{"formula": "the reaction SiH2I2* → SiH2I* + I* on Si-terminated NiSi2(111) precovered with 1.7 PF3 per nm²", "case": "1.15 nm² cell", "xc": "harmonic transition-state theory on optB88-vdW//rev-vdW-DF2", "remark": "the same calculation in rev-vdW-DF2 missed its lab check on clean surfaces' barriers; an adsorbed state may be short-lived; only an estimate, as no saddle converged", "200 °C forward rate constant, log10(k/s⁻¹)": 11.3, "300 °C forward rate constant, log10(k/s⁻¹)": 11.6, "400 °C forward rate constant, log10(k/s⁻¹)": 11.7, "log10 of the reverse rate constant in s⁻¹ at 300 °C, per site at unit coverages": 0.5}
{"formula": "4H-silicon carbide", "sg": "P63mc", "case": "P-C pair (P_Si–C_Si), 4H polytype, charge 0, spin 1/2, on the quasi-cubic site of Si and the quasi-cubic site of Si, about C1 symmetry, nucleus: Si with 4 C at 1.88 to 1.89 Å, 2.67 Å from the atom with the most spin", "xc": "PBEsol on HSE06 geometries", "remark": "this charge is never the stable one", "net unpaired spin inside the atomic Voronoi polyhedron [electrons]": 0.041}
{"formula": "reaction Ru(Me-amd)2(CO)2* → Ru(Me-amd)(CO)2* + Me-amd* on Ru(0001) precovered with 3.8 NH per nm²", "case": "1.59 nm² cell, Me-amd: N,N'-dimethylacetamidinate", "xc": "harmonic transition-state theory on RPBE//rev-vdW-DF2", "remark": "the barrier may be far too high, as the path may not begin at the reactant's lowest pose; DFT didn't follow the whole path; may be too fast, as any rise to the separated fragments isn't counted", "log₁₀ of the reaction probability per gas-surface collision at 300 °C, without blocking by the layer": -17.1}
{"formula": "wurtzite aluminum nitride", "sg": "P63mc", "case": "C on the Al site, spin magnetic moments of 1 and 0 μB in charge states -2 and -3, respectively, metastable in charge state -2", "xc": "HSE06", "remark": "one charge is never the lowest (negative U); such values missed their lab check", "full width at half maximum of the emission band at 0 K for hole capture at charge -3 [eV]": 0.60}
{"formula": "ordered Hf0.5Zr0.5O2", "sg": "Pc", "case": "S on the O site, polar orthorhombic phase, Hf and Zr in alternate (001) planes, charge +3, spin 1/2, on the O site with 2 Hf and 1 Zr at a mean 2.11 Å, about C1 symmetry, nucleus: O with 2 Hf at 2.11 to 2.43 Å and 2 Zr at 2.24 to 2.27 Å, 2.54 Å from the atom with the most spin", "xc": "DD-PBE0 on HSE06 geometries", "remark": "this charge is never the stable one", "isotropic part of the ¹⁷O hyperfine tensor [MHz]": -7.88, "axial component of the ¹⁷O hyperfine tensor, (A∥ − A_iso)/2 [MHz]": -4.16, "¹⁷O nuclear quadrupole coupling e²Qq/h [MHz]": -1.16, "net unpaired spin inside the atomic Voronoi polyhedron [electrons]": 0.024}
{"formula": "cubic gallium(III) arsenide (GaAs)", "sg": "F-43m", "case": "Ga_As antisite at the Ga core of the Lomer edge dislocation, Burgers vector 1/2⟨110⟩, line along ⟨110⟩, glide plane (001), core structure: 5/7 ring, one defect per 16.0 Å of line", "xc": "r²SCAN", "remark": "this method missed its lab check in Si; may be much too strong, as the cell's other dislocations add to the shear; the crystal between the cell's cores is strongly sheared", "segregation energy to the dislocation with EF at VBM + 0.24 eV, sign chosen so that positive means attraction [eV]": 0.92, "segregation energy to the dislocation with EF at VBM + 0.37 eV, sign chosen so that positive means attraction [eV]": 0.79}
{"formula": "quartz (silicon dioxide)", "sg": "P3221", "case": "vacancy-S pair (V_Si–S_O), charge -1, spin 1/2, about C1 symmetry, nucleus: Si with 4 O at 1.58 to 1.65 Å, 3.23 Å from the atom with the most spin", "xc": "HSE06", "remark": "this charge is never the stable one", "net unpaired spin inside the atomic Voronoi polyhedron [electrons]": 0.011, "net p-electron spin within the atom's projector augmented-wave sphere [electrons]": 0.003, "atomic d spin population ρd (PAW sphere) [electrons]": 0.006}
{"formula": "amorphous InGaZnO4 slab bearing 6.9 OH per square nanometer of surface", "case": "band of the Zn-O stretch of O bonded to two Ga and two Zn (mixed with the Zn-C stretch of CH2 bonded to C and Zn; one mode per cell) at the reacting site after the step O-H* + ZnEt2 → O-ZnEt* + C2H6, cell area 1.2 nm²", "xc": "rev-vdW-DF2", "remark": "such values missed their lab check in r2SCAN+rVV10; one small patch, and a learned potential made the glass; the product may have lower forms", "harm. freq. [cm⁻¹]": 555}
{"formula": "interstitial N at the metastable form of the coincidence interface of NiAl(110) with N-terminated wurtzite AlN(000-1)", "case": "one solute atom per 0.93 nm², with AlN strained 3.7% and -2.7% to fit a 8:11 surface-cell match at 12.4° rotation", "xc": "RPBE", "remark": "not checked against measurements; an idealized interface, with no sites tried inside the AlN; the clean interface may be only metastable; may depend strongly on the coverage", "ground-state-site segregation energy from an interstitial site in bulk NiAl (negative if energetically favourable) [eV]": -1.77}
{"formula": "amorphous Ga2O3", "case": "Ga atom (bonded to 4 O; 3.33 Å from the defect) at an O vacancy holding one H (charge -1; as H on metal; the missing O was bonded to 3 Ga; nearest metals Ga at 1.6 Å, Ga at 1.9 Å, Ga at 2.1 Å, Ga at 3.2 Å and Ga at 3.4 Å)", "xc": "r²SCAN", "remark": "such values missed their lab check; a learned potential made the glass; metals trap two of the electrons", "⁷¹Ga NMR quadrupolar coupling parameter C_Q [MHz]": 33.5, "ηQ": 0.60}
{"formula": "gas-phase abstraction MoH2(EtCp)2 + H → MoH2(cyclo[C(CH2CH2)CHCHCHCH])(EtCp) + H2", "xc": "transition-state theory with Eckart tunneling on PW6B95-D3(BJ)//ωB97X-D3(BJ)", "remark": "not checked against measurements", "log10 of the high-pressure-limit rate constant (cm³ molecule⁻¹ s⁻¹) at 100 °C": -14.8, "log10 of the high-pressure-limit rate constant (cm³ molecule⁻¹ s⁻¹) at 200 °C": -14.0, "log10 of the high-pressure-limit rate constant (cm³ molecule⁻¹ s⁻¹) at 300 °C": -13.5, "log10 of the high-pressure-limit rate constant (cm³ molecule⁻¹ s⁻¹) at 400 °C": -13.0}
{"formula": "gaseous LiH", "case": "name: lithium hydride", "xc": "binary-encounter-Bethe (BEB) theory on G0W0 levels//ωB97X-D3(BJ)", "remark": "not checked against measurements", "Maxwellian electron-impact ionization rate coefficient at Te = 2 eV [m³/s]": 7.9e-16, "Maxwellian electron-impact ionization rate coefficient at Te = 3 eV [m³/s]": 3.8e-15, "Maxwellian electron-impact ionization rate coefficient at Te = 5 eV [m³/s]": 1.5e-14, "Maxwellian electron-impact ionization rate coefficient at Te = 10 eV [m³/s]": 4.6e-14}